- amorphous 1:3:6 indium-gallium-zinc oxide, Zn atom (bonded to 4 O; 3.94 Å from the defect) at an O vacancy holding one H (charge +1; as H on metal; the missing O was bonded to 1 In, 2 Ga and 1 Zn; nearest metals Ga at 1.8 Å, Zn at 1.9 Å, In at 2.6 Å, Ga at 2.9 Å and Ga at 3.3 Å): HSE06 on r2SCAN geometries (remark: such values missed their lab check; a learned potential made the glass; includes a lasting rearrangement of the glass) quadrupole coupling C_Q of ⁶⁷Zn -29.5 MHz
- alpha-quartz silicon dioxide in P3221, pair made of a phosphorus atom occupying a silicon lattice site and a tin atom occupying a silicon lattice site, charge +1, atom: Sn with 4 O at 1.90 to 1.98 Å, part of the defect: PBEsol ΔSCF on r2SCAN geometries (remark: such values missed their lab check, which had only other elements) core-level Sn 3d binding-energy shift (relative to Sn on Si's site at charge 0) 1.20 eV
- gallium(III) arsenide in F-43m, intrinsic stacking fault (ISF) on (111), n = 10×10²⁰ cm⁻³: PBEsol on r2SCAN geometries (remark: not checked against measurements) fault energy 40.4 mJ/m²
- the gas-phase reaction SiH3Cl → SiH3 + Cl: PBE0-D3(BJ) (remark: not checked against measurements) reaction enthalpy at 298 K 444.8 kJ/mol, reaction entropy at 298 K and 1 bar 131 J/(mol K)